We ran HSE06 on a Fe substitutional on Si in 3C-SiC in #216 (3C polytype, charge +1, spin 1/2, about D2d symmetry, nucleus: Si with 4 C at 1.88 to 1.89 Å, 4.36 Å from the atom with the most spin, mean of 2 alike) (remark: the ground state is unsure; may be spin-contaminated; the isotropic part lacks core polarization) and found that its isotropic hyperfine constant a(²⁹Si) is -1.07 MHz and its ²⁹Si anisotropic hyperfine parameter b (with A∥ = a + 2b) is -0.26 MHz.